PBEsol gives tetragonal RbMgAgTe2 (I-4m2) (+0.5% [001] uniaxial strain) (remark: doubtful: two programs disagree under PBEsol) a birefringence (extraordinary less ordinary index) of -0.131.